Simulation summary

Calculations on the reaction RuCpEt(CO)2 → Ru(C5H5)(CO)2* + Et* (RuCpEt(CO)2 = dicarbonyl(cyclopentadienyl)(ethyl)ruthenium) at a full inhibitor layer of bis(dimethylamino)dimethylsilane (bound by SiMe2(NMe2)2 → SiC4H12N* + C2H6N*; 1.1 per nm²), less one molecule per cell, on bare TiN(100) (1.78 nm² cell) with r2SCAN+rVV10 (remark: not checked against measurements; its electronic state is in doubt) yield a transition-state energy (relative to the separated reactants) of -0.34 eV, an activation barrier (from the adsorbed state) of 0.74 eV and a shift of the transition-state energy by the inhibitor (inhibited less uninhibited surface, each at its best site) of -0.01 eV.
With r2SCAN+rVV10, we obtain for the reaction Ir(MeCp)(chd) → Ir(MeCp)* + chd* (Ir(MeCp)(chd) = (1,3-cyclohexadiene)(methylcyclopentadienyl)iridium) on bare copper(111) (surface cell area 0.88 nm²) (remark: not checked against measurements) a reaction energy (from the separated reactants to the adsorbed products) of -1.00 eV.
Calculations on the reaction N-[C6H12BO2]* + HfCl4 → N-HfCl3* + [C6H12BO2]Cl at a full inhibitor layer of pinacolborane (bound by HBpin + H* → BC6H12O2* + H2; 1.7 per nm²) on a-Si<sub>3</sub>N<sub>4</sub> with 4.3 NH<sub>2</sub>/nm² and 4.3 NH/nm² (surface cell area 1.16 nm²) with ωB97M-V//r2SCAN+rVV10 (remark: not checked against measurements; its edge-sharing tetrahedra may be unusually reactive; one patch of a glass that a learned potential made; the slab has a lower form) yield a reaction energy (from the separated reactants to the adsorbed products) of -1.35 eV and a reaction energy (from the separated reactants to the separated products) of -0.26 eV.
With transition-state theory on r2SCAN+rVV10, we obtain for the reaction [C5H7O2]* + Ru(tmm)(CO)3 → [C5H7O2]Ru(tmm)(CO)2* + CO (Ru(tmm)(CO)3 = tricarbonyl(trimethylenemethane)ruthenium) at a full inhibitor layer of acetylacetone (enol) (bound by Hacac → C5H7O2* + ½ H2; 2.5 per nm²), less one molecule per cell, on bare ruthenium(0001) (10 Pa gas pressure, 1.57 nm² cell) (remark: not checked against measurements; a higher saddle may lie on the way; from a constrained structure, not a true saddle; the top may be a constrained point on the way into the layer; with estimated vibrations) a log10 of the rate constant of the reaction from the adsorbed state in s⁻¹ (250 °C) of 8.2.
Calculations on the initial uptake of tetrakis(dimethylamido)titanium with no inhibitor on disordered RuO2 layer on Ru(0001), with 3.8 OH per nm² (a model of ruthenium's native oxide) versus amorphous SiO2 with 4.1 OH per nm² (precursor at 10 Pa) with transition-state theory on rev-vdW-DF2//r2SCAN+rVV10 (no better than guessing on published processes) (remark: this method missed its lab check on sticking probabilities; first steps on ideal surfaces, not a film's selectivity; one patch of a glass that a learned potential made; the slab has a lower form; this approach missed its lab check on selectivity; uptake on SiO2 may be too high; uptake on oxidised Ru may be too high) yield a log10 of the uptake rate on oxidised Ru over that on SiO2 (150 °C) of 0.0, a log10 of the uptake rate on oxidised Ru over that on SiO2 (250 °C) of 0.4 and a log10 of the uptake rate on oxidised Ru over that on SiO2 (350 °C) of 1.8.
With rev-vdW-DF2//r2SCAN+rVV10, we obtain for tetrakis(dimethylamido)hafnium adsorbed on a full inhibitor layer of dichlorodimethylsilane (bound by SiMe2Cl2 + H* → SiC2H6Cl* + HCl; 3.3 per nm²) on a-HfO<sub>2</sub> (6.7 OH/nm²) (surface cell area 1.19 nm²) (remark: not checked against measurements; one patch of a glass that a learned potential made) a molecular adsorption energy (negative if bound) of -0.57 eV.
With transition-state theory on rev-vdW-DF2//r2SCAN+rVV10, we obtain for the reaction Ru(EtCp)(dmpd) → RuC14H20* (in which its Ru-C bond parts; Ru(EtCp)(dmpd) = (2,4-dimethylpentadienyl)(ethylcyclopentadienyl)ruthenium) on Mo native oxide, modeled as a-MoO<sub>3</sub> with 4.1 OH/nm² (10 Pa gas pressure, 1.46 nm² cell) (remark: this method missed its lab check on sticking probabilities; a spin crossing wasn't calculated; an approximate top, which may be no true saddle; an electron probably moves on adsorption; its electronic state is in doubt; one patch of a glass that a learned potential made; the adsorbed molecule is an ion; the path was followed in a higher electronic state; the product can fall back, so it assumes a further step that takes 1 s; with estimated vibrations) a log10 of the net rate per site in s⁻¹, ignoring competing reactions (150 °C) of 0.3, a log10 of the net rate per site in s⁻¹, ignoring competing reactions (250 °C) of -1.9, a log10 of the net rate per site in s⁻¹, ignoring competing reactions (350 °C) of -3.9 and a log10 of the net rate per site in s⁻¹, ignoring competing reactions (450 °C) of -5.3.
With optB88-vdW//r2SCAN+rVV10, we obtain for the reaction [C6H5N]H* + AlEt3 → [C6H5N]AlEt2* + C2H6 (AlEt3 = triethylaluminium) at a full inhibitor layer of aniline (bound by aniline → C6H6N* + ½ H2; 2.7 per nm²) on bare tungsten(110) (surface cell area 1.48 nm²) (remark: not checked against measurements) a transition-state energy (relative to the separated reactants) of -0.22 eV, an activation barrier (from the adsorbed state) of 1.15 eV, a reaction energy (from the separated reactants to the adsorbed products) of -1.78 eV and a reaction energy (from the separated reactants to the separated products) of -1.33 eV.